Calculated properties

At the r2SCAN with semicore states level, an O atom (bonded to 1 Ga and 2 Zn at 1.87 to 1.92 Å) in non-crystalline InGaZnO$_4$ formed by cooling at 270 kelvin per picosecond (defect-free, melt-quenched sample 8) (remark: such values missed their lab check; a learned potential made the glass) shows a quadrupole coupling C_Q of ¹⁷O of 3.33 MHz.